SrS<sub>2</sub>O<sub>6</sub> (R3, No. 146), isolated sheet, thickness 1 layer; N12-SX; electron affinity: 1.53 eV
Ca<sub>3</sub>PdCu, (010)-oriented slab, slab thickness of about 8 Å, indexed in the ordered cell, Ca atoms nearest the surface replaced with Sr; HSE03; theoretical band gap: 0.00 eV
TmAu2 (I4/mmm); PBEsol+SOC; net moment: 0.43 μB per atom
Zr<sub>2</sub>MnRh, (110)-oriented slab, approx. thickness 11 Å, Ti instead of the outermost Mn; EV93; density of states within about 0.2 eV of the Fermi level: 0.862 states/eV per atom; spin polarisation near the Fermi level: 16.26 %; largest spin moment on one atom: 1.027 μB
YRu<sub>6</sub>P<sub>4</sub> (P-6m2, No. 187), neutral Ru vacancy (11-fold site), pure-element reservoirs, 33-atom supercell; r2SCAN; defect formation energy: 1.77 eV
Cs<sub>2</sub>BaSn<sub>2</sub>Te<sub>4</sub> (C2/m, No. 12); HSE06; theoretical widest gap near the Fermi level: 1.116 eV; theoretical gap between filled and empty levels: 1.116 eV
Ti<sub>3</sub>Ir (Fm-3m, No. 225), (110) face, 6.6 Å slab; PET-OMAD-S (machine-learned potential); surface energy: 2.03 J/m²
PdRuF<sub>6</sub> (R-3, No. 148), Cr substitutional on Ru, substituted fraction x = 1/4; r²SCAN+rVV10; density of states within about 0.4 eV of the Fermi level: 0.263 states/eV per atom; spin polarisation near the Fermi level: -31.48 %; net spin moment of the cell: 1.464 μB; largest spin moment on one atom: 2.264 μB
TiNb5W2Co4 (I4/mmm); HSE06; net moment: 0.48 μB per atom
KHBr<sub>2</sub> (P6<sub>3</sub>/mmc, No. 194), neutral H self-interstitial, 32-atom supercell; N12 (remark: doubtful); net spin moment of the cell: 0.000 μB; largest spin moment on one atom: 0.000 μB
Ga2SiTe (I-42d); HSE06; shear modulus (Hill average): 35.41 GPa; Young's modulus (Hill average): 88.01 GPa; elastic constant C11: 90.21 GPa; elastic constant C12: 41.06 GPa; elastic constant C13: 39.34 GPa; elastic constant C33: 93.26 GPa
HfCu2 (I4/mmm), (110) surface, 11.5 Å film; LDA; density of states within about 0.2 eV of the Fermi level: 0.477 states/eV per atom
V<sub>2</sub>MoMn (P4/mmm, No. 123), neutral Mo vacancy, pure-element reservoirs, 32-atom supercell; LDA (remark: doubtful: it includes the strain energy of another functional's geometry); defect formation energy: 3.36 eV
Ti4VPd3 (P4/mmm); HSE06; theoretical band gap: 0.00 eV
ZrRh3Zn2 (P-3m1), neutral Zn-on-Zr antisite, 36-atom cell; PBEsol; density of states within about 0.4 eV of the Fermi level: 0.404 states/eV per atom
Na2CrF4 (P21/c), (010) surface, 9.4 Å film; SCAN+rVV10; largest spin moment on one atom: 3.720 μB
TaMo<sub>3</sub>C<sub>2</sub>N<sub>2</sub> (P-6m2, No. 187), (11-20) face, 5.8 Å slab; r²SCAN+SOC; theoretical band gap: 0.00 eV
Mg2Au3Bi (P4/mmm), Ge substituting for Bi, 1 in 4; SevenNet-0 (machine-learned potential); substitution energy: 0.38 eV
V<sub>8</sub>Co<sub>3</sub>Pd<sub>9</sub> (Cm, No. 8); PBEsol (remark: doubtful); mean distance from Co to its 12 nearest neighbours: 2.604 Å; mean distance from Pd to its 12 nearest neighbours: 2.668 Å
Pb<sub>5</sub>SSe<sub>4</sub> (I4/m, No. 87), (001) face, 12.1 Å slab; N12; ionization potential: 4.22 eV
YRuIn<sub>3</sub> (Pm-3m, No. 221), Co substitutional on Ru, substituted fraction x = 1/6; MACE-MPA-0 (machine-learned potential); substitution energy: 0.47 eV
In<sub>2</sub>Ga<sub>2</sub>N<sub>3</sub>As (R3m, No. 160), Pb substitutional on In (4-fold site), substituted fraction x = 1/8; HSE06; density of states within about 0.4 eV of the Fermi level: 0.101 states/eV per atom
Ga<sub>3</sub>NP<sub>2</sub> (I-4m2, No. 119); r2SCAN; lattice constant a: 3.651 Å; lattice constant c: 15.26 Å
Ba2CaGeTe4 (P2/m); HSE06; volume: 36.3 Å³ per atom